Calculated properties

Nb4Mo10P7S14 (space group P-6) by r²SCAN+rVV10 -> energy of formation -0.96 eV per atom
orthorhombic Sc5Si6 (space group #65) by r2SCAN -> net moment 0.00 μB per atom
cubic Ni3ZnC (space group #221) by r²SCAN+rVV10 -> bulk modulus 220 GPa
orthorhombic IrSi23O47F (space group #38) by r²SCAN0 -> computed band gap 6.35 eV
monoclinic Ra3SnSi3Se (space group #9), (001)-oriented surface by r²SCAN+rVV10 (remark: may be polar) -> surface energy 0.71 J/m²
monoclinic Mg16CuGe16Sb31 (space group #3) by HSEsol -> volume 30.3 Å³ per atom
hexagonal calcium selenide (space group #194) by the study of doping limits (r²SCAN, against HSE06's band edges) -> p-type doping limit above the valence-band top -0.59 eV, n-type doping limit below the conduction-band bottom -0.88 eV, higher doping limit -0.59 eV
orthorhombic Al2GeO5 (space group #62) by r2SCAN -> energy of formation -2.73 eV per atom
hexagonal zirconium nitride (space group #194), (10-10)-oriented surface by LDA -> work function 3.33 eV [experiment: ZrN (Fm-3m): work function = 3.9 eV]
GeSi2O6 (space group Pnma) by r²SCAN+rVV10, averaged at 300 K -> mean hole mass 2.35 mₑ
triclinic Ba3NbVO7(O2) (space group #1) by r2SCAN -> net moment 0.00 μB per atom
monoclinic BeGaAlSiN4 (space group #7), (010)-oriented surface by r2SCAN -> ionization potential 5.73 eV